Calculated properties

When DyCu3B2 [P6/mmm] is calculated with DFT-PBEsol, the density is 8.906 g/cm³, the mean distance to the nearest neighbour is 2.277 Å, the lattice constant a is 5.060 Å, the lattice constant c is 3.151 Å and the mean distance from the Cu site to its 4 nearest neighbours is 2.148 Å.

We ran hybrid DFT (HSE06) on Cd3HfSe2Br6 [P21/c] (lattice fixed to that of Hg3HfSe2Br6) and found that its calculated band gap is 3.33 eV.

We ran SevenNet-l3i5 (machine-learned potential) on Cd2SnGeAs4 [I-42m] and found that its bulk modulus is 50 GPa.

We ran HSEsol on ordered Sn0.125Ge0.125Si0.75 [C2] (I-4 atomic arrangement) and found that its calculated band gap is 0.95 eV.

We ran DFT (LDA) on h-boron nitride [P63/mmc] (remark: doubtful) and found that its hole mass (harmonic mean over directions) is 0.896 m_e.

We ran HLE16 on MgTiIrGa [F-43m] and found that its electron effective mass is 1.80 electron masses.

When Ru3Ge [Pm-3m] is calculated with MS-B86bl, the density of states within about 0.2 eV of the Fermi level is 1.308 states/eV per atom, the mean Fermi velocity is 2.761 10⁵ m/s, the spin polarisation near the Fermi level is -3.16 % and the largest spin moment on one atom is 0.613 μB.

We ran DFT (r2SCAN) on La2Ag2AlInGa4 [Pmm2] and found that its elastic Debye temperature is 279.2 K.

When Li4TiV3O8 [P-1] is calculated with DFT (r2SCAN), the magnetic moment is 0.18 μB per atom.

When Pb2CrWO6 [Fm-3m] (+1.6% uniaxial strain along [110]) is calculated with DFT (LDA), the density of states within about 0.2 eV of the Fermi level is 0.203 states/eV per atom, the spin polarisation near the Fermi level is -88.66 % and the largest spin moment on one atom is 2.199 μB.

We ran DFT (r2SCAN) on Ca2ScBiSn2O9 [Cmmm] and found that its electron effective mass is 0.60 electron masses.

When Mo3Ir2Cu3 [R32] is calculated with DFT-PBEsol, the volume is 13.8 Å³ per atom.

Experimentally, BaAg2GeSe4 (orthorhombic, I222) has a band gap of 1.57 eV. When BaAg2GeSe4 [I-42m] is calculated with mBEEF, the calculated band gap is 0.53 eV.

We ran DFT-PBEsol on MgSnSe2 [P-6m2] and found that its formation energy is -0.68 eV per atom.

We ran r2SCAN+SOC on LaCu2BiO2Se2 [P4mm] and found that its electron effective mass is 0.24 electron masses.

When WRu4 [I4/m] is calculated with WC, the density of states within about 0.2 eV of the Fermi level is 1.035 states/eV per atom.

When La2Pd3ZnSb4 [P-4m2] (lattice fixed to that of La2Ni3ZnSb4) is calculated with PBEsol+DMFT, the largest lasting moment of a d shell in the paramagnet is 0.000 μB, the largest instantaneous moment of a d shell is 0.698 μB and the mass enhancement of the quasiparticles is 1.004.

We ran hybrid DFT (HSE06) on Fe6GeO8 [Fm-3m] (at 6 GPa) and found that its calculated band gap is 2.68 eV.

We ran DFT (r2SCAN) on Pb2Y2ZnW2O12 [R-3] and found that its lattice constant a is 5.599 Å, its lattice constant c is 26.56 Å, its density is 8.410 g/cm³, its mean distance to the nearest neighbour is 2.033 Å, its shortest distance from Pb to its first shell of neighbours is 2.522 Å and its longest distance from Pb to its first shell of neighbours is 2.551 Å.

When CoPtNi3Al3 [Amm2] is calculated with DFT-PBEsol, the formation energy is -0.52 eV per atom.

When SrAuSeF [P4/nmm] is calculated with hybrid DFT (HSE06), the calculated band gap is 1.18 eV.

We ran PET-OMAD-S (machine-learned potential) on Ta4ZnPbC2 [P-6m2] and found that its elastic constant C44 is 67.96 GPa, its Poisson's ratio (Hill average) is 0.314, its longitudinal speed of sound in a polycrystal is 4.295 km/s, its transverse speed of sound in a polycrystal is 2.236 km/s and its elastic Debye temperature is 302.4 K.

We ran hybrid DFT (HSE06) on HgGa4As4S [R3m] (-2.4% equibiaxial strain in (10-10)) and found that its calculated band gap is 1.28 eV.

When Al6BAs7 [R3m] (+1.5% equibiaxial strain in (0001)) is calculated with hybrid DFT (HSE06), the volume is 22.1 Å³ per atom.

We ran hybrid DFT (HSE06) on K2NaYCl6 [R-3] and found that its calculated band gap is 6.73 eV.

When Ca2GeO4 (K2NiF4 type, I4/mmm) at ambient pressure is measured, a = 3.7, c = 11.88 Å (298 K, X-ray powder diffraction) and the density is 4.42 g/cm³ (298 K, X-ray density, X-ray powder diffraction). When Ca2GeO4 (calcium orthogermanate) [I4/mmm] (at 16 gigapascals) is calculated with hybrid DFT (HSE06), the lattice constant a is 3.616 Å, the lattice constant c is 11.47 Å, the density is 4.802 g/cm³, the mean distance to the nearest neighbour is 1.933 Å and the mean distance from the Ge site to its 6 nearest neighbours is 1.828 Å.

When orthorhombic silicon disulfide [Ibam] (-4.5% equibiaxial strain in (010)) is calculated with WC, the onset of strong absorption (10 per μm) is 3.998 eV, the reflectance at 589 nm is 15.51 %, the refractive index at 589 nm is 2.299, the extinction coefficient at 589 nm is 0.000, the refractive index at 193 nm is 2.724 and the extinction coefficient at 193 nm is 1.442.

We ran PBEsol+SOC on InRhCo2C [P4/mmm] (lattice fixed to that of MgRhCo2C) and found that its density of states within about 0.2 eV of the Fermi level is 0.459 states/eV per atom and its largest spin moment on one atom is 0.000 μB.

When Ni6Au2SnPb11 [Pm] is calculated with hybrid DFT (HSE06), the formation energy is 0.02 eV per atom.

When InAl4BAs6 [P3m1] is calculated with DFT-PBEsol, the shear modulus (Hill average) is 37.12 GPa, the Young's modulus (Hill average) is 95.17 GPa, the elastic constant C11 is 121.4 GPa, the elastic constant C12 is 48.79 GPa, the elastic constant C13 is 40.47 GPa and the elastic constant C33 is 153.8 GPa.

We ran PET-OMat-S (machine-learned potential) on Mg3CdHf4Pd6 [Pm] and found that its bulk modulus is 106 GPa.

When PbVS3 [Cmc21] (antiferromagnetic order between adjacent (100) planes) is calculated with hybrid DFT (HSE06), the magnetic moment is 0.00 μB per atom.